formula, symmetry, system, expt., method, mass density [g/cc], mean NN distance [Å], distance from gallium to the closest atom in its first coordination shell [Å], longest Ga–neighbour distance in the first coordination sphere [Å], ε⊥ (normal to the (110) plane) [%]
zincblende AsGa, "F-43m, #216", -1% (110) biaxial strain, "unstrained AsGa (cubic, F-43m): density 5.32 g/cm³ (298 K)", DFT-PBEsol, 5.373, 2.434, 2.434, 2.445, 0.579